{"formula": "BiOCl(001) on an AgBr(100) substrate", "xc": "r2SCAN+rVV10", "interface separation energy [J/m^2]": 0.543, "minimum distance across the interface d_min [Å]": 2.74, "interfacial dipole [eV]": 0.0844}
{"formula": "SnS2(0001)/cubic ZrO2(111) heterojunction", "xc": "r2SCAN+rVV10 with HSE06 band edges", "VBO (SnS2 − ZrO2) [eV]": 0.179, "CBO (SnS2 − ZrO2) [eV]": -2.53}